Simulation summary

compound	symmetry	system	functional	maximum local magnetic moment (PBEsol+U+V) [μ_B]
Cs₂NiF₅	#123	element: Ni	PBEsol+U+V (U and V by linear response)	0.87